DFT results

* ordered Hg0.5Zn0.5Se0.125S0.125Te0.75 in P1: r2SCAN meta-GGA mean atomic volume 30.0 A^3/atom
* MgLaRhGe2(100) in I-4m2, 8.3 Å film: DFT (PBEsol) γ_surf 1.33 J/m²
* Mg3Gd(110) in Fm-3m, 5.1 Å film: r2SCAN meta-GGA (remark: not the ground state) density of states within about 0.2 eV of the Fermi energy 0.842 states/eV per atom, spin polarization P close to the Fermi level 48.08 %, max. atomic spin moment ms 7.501 μB
* AuCu2InSn4 in P-3m1: DFT (PBEsol) compression modulus 75 GPa
* Pt2CuAl3 in P-4m2, Ga substituting for Al (next to 4 Pt), 1 in 12: PET-MAD-S 1.6 (machine-learned potential) substitution energy E_sub 0.49 eV
* TiNbMoAl5 in P4/mmm, neutral aluminum antisite on the molybdenum site (Al_Mo), 32-atom cell: r2SCAN meta-GGA mean outward NN displacement Δr around the defect -0.023 Å, largest atomic shift in the host crystal 0.065 Å
* ordered PtS1.5Se0.25Te0.25 in P3m1, neutral missing platinum atom (v_Pt) (site 4 of 4), 36-atom cell: HSE06+D3(BJ) density of states within about 0.4 eV of the Fermi energy 0.208 states/eV per atom
* CoNi4Cu3 in P3m1: EAM (force field) Voigt–Reuss–Hill shear modulus 65.60 GPa, VRH Young's modulus 170.4 GPa, single-crystal elastic constant C11 261.1 GPa, single-crystal elastic constant C12 119.5 GPa, single-crystal elastic constant C13 66.32 GPa, single-crystal elastic constant C33 250.1 GPa
* Hg6SeTe5 in Pm, neutral missing tellurium atom (v_Te) (site 2 of 5), 24-atom cell: DFT (PBEsol) calculated HOMO-LUMO energy gap ΔEHL 0.061 eV
* Ni2SnSb(11-20) in P-6m2, 5.9 Å film: HSE12s density of states within about 0.2 eV of the Fermi energy 0.348 states/eV per atom
* La5Ga2(110) in Ibam, 14.0 Å film: DFT (PBEsol) vacuum work function 3.05 eV
* NbWRuCo5 in Pmm2: r2SCAN meta-GGA lattice parameter a 3.619 Å, lattice parameter b 3.652 Å, lattice parameter c 7.253 Å
* Ge5S2Se2Te in Cm, neutral Se vacancy (site 2 of 2), 30-atom cell, from the pure elements: BLYP (remark: doubtful: it includes the strain energy of another functional's geometry) defect formation energy 1.43 eV
* Fe5Co in P-3m1, substitutional zinc on the iron site (Zn_Fe) (site 2 of 5), 10% Zn: PBEsol+SOC net spin magnetization integrated over the cell 25.69 μB, max. atomic spin moment ms 2.533 μB, maximum absolute local orbital moment 0.089 μB
* ordered Mg2Sc3Hf0.5Zr0.5 in I4/mmm: HSE06 hybrid DFT calculated band gap 0.00 eV
* ordered Ge5Sn1.5Si0.5C in Cm: PET-MAD-S 1.6 (machine-learned potential) compression modulus 75 GPa
* Cu2FeSiSe4 in Fmm2, substitutional antimony on the silicon site (Sb_Si), 1 in 4: DFT (PBEsol) lattice parameter a 7.821 Å, lattice parameter b 7.808 Å, lattice parameter c 10.93 Å, mean dopant-site bond length (CN = 4) 2.644 Å, ΔV_atom/V_atom 2.482 %
* Y3Pd2Al7 in R-3m: r2SCAN meta-GGA density of states within about 0.4 eV of the Fermi energy 0.455 states/eV per atom
* FeZnSn2O6 in R3, neutral missing iron atom (v_Fe), 40-atom cell, from the pure elements: BEEF-vdW (remark: doubtful: it includes the strain energy of another functional's geometry) defect formation energy 0.31 eV
* Mg2IrAl3 in R-3m, substitutional gold on the iridium site (Au_Ir), 1 in 8: DFT (PBEsol) substitution energy E_sub 1.10 eV
* NaSr3RuO6 in R-3c, neutral copper interstitial defect (Cu_i), 44-atom cell, from the pure elements: HSE06 hybrid DFT (remark: not the ground state; doubtful: it includes the strain energy of another functional's geometry) defect formation energy 2.66 eV
* MgNiSi3 in I4mm, neutral silicon antisite on the magnesium site (Si_Mg), 25-atom cell: DFT (PBEsol) density of states within about 0.4 eV of the Fermi energy 0.319 states/eV per atom
* Cd3Hg2Se4Te in P1, Al substituting for Hg (next to 2 Se and 2 Te), 1 in 6: vdW-DF (remark: doubtful: it includes the strain energy of another functional's geometry) substitution energy E_sub -1.07 eV
* ZrSiO4 in I41/amd, Ga substituting for Zr, 1 in 6: r2SCAN meta-GGA substitution energy E_sub 9.54 eV
* Ca6RhPt in P-31c, neutral platinum antisite on the rhodium site (Pt_Rh), 32-atom cell: r2SCAN+SOC density of states within about 0.4 eV of the Fermi energy 0.549 states/eV per atom
* La3Mn2N5(010) in Immm, 3.7 Å film: PET-OMat-S (machine-learned potential) (remark: not the ground state) γ_surf 1.07 J/m²
* Cd3STe2(100) in Imm2, 11.1 Å film: r2SCAN meta-GGA ionization potential (IP) 5.72 eV
* HfTi2C3(100) in I4/mmm, 9.4 Å film: r2SCAN+SOC (remark: doubtful: it includes the strain energy of another functional's geometry) γ_surf 3.65 J/m²
* Sc3Pd12Sb in P4/mmm: r2SCAN meta-GGA lattice parameter a 3.988 Å, lattice parameter c 15.90 Å
* ordered In0.875Ga0.125P0.875Sb0.125 in Cm, neutral antimony antisite on the phosphorus site (Sb_P) (site 5 of 7), 32-atom cell, from the pure elements: r2SCAN+D4 (remark: doubtful: it includes the strain energy of another functional's geometry) defect formation energy 0.76 eV
* ScZrRuIn in P4mm, substitutional niobium on the scandium site (Nb_Sc), 1 in 8: BEEF-vdW (remark: doubtful: it includes the strain energy of another functional's geometry) substitution energy E_sub 1.57 eV
* AlB2-type WB2: r2SCAN meta-GGA lattice parameter a 3.008 Å, lattice parameter c 3.356 Å, density 12.97 g/cm3, mean NN distance 1.963 Å, mean W–neighbor distance (12 nearest neighbors) 2.415 Å; vs expt.: a = 3.02, c = 3.05 Å (AlB2 type); WB2 (hexagonal): density = 12.75 g/cm³